{"formula": "h-BN", "sg": "P63/mmc", "case": "B on N's site next to Si on B's site, at the measured lattice, charge -1, atom: B with 2 B at 1.60 Å and 1 Si at 1.75 Å, part of the defect", "xc": "DFT-r2SCAN", "ground-state partial charge on boron from Bader analysis [e]": -0.41, "change in B Bader charge relative to the perfect crystal [e]": -2.63}